Q: What does r²SCAN give for a neutral Hg vacancy (site 1 of 2) in Hg2Zn5S6Te [R3m] (42-atom cell)?
A: The mean outward shift of the defect site's first shell of neighbours is -0.274 Å and the largest shift of a host atom is 0.311 Å.

Q: What does r²SCAN give for a neutral W vacancy (next to 4 Nb, 2 Ta and 2 W) in TaNb2W5 [I4/mmm] (32-atom cell)?
A: The mean outward shift of the defect site's first shell of neighbours is -0.037 Å and the largest shift of a host atom is 0.086 Å.